Calculations on the Sr3Ag2(10-11) surface (space group R-3) with r²SCAN yield a WF of 2.71 eV. With GGA-PBEsol, we obtain for the (10-11) surface of SrLaNi8B2 (space group P6/mmm) (no spin) a WF of 3.40 eV. With r2SCAN+rVV10, we obtain for Sr2Cu2ZrSe5 (space group C2/m) a net magnetization of 0.00 μ_B/atom. Calculations on anti-Th3P4-type La4Bi3 with r²SCAN yield an E_f of -1.12 eV atom⁻¹.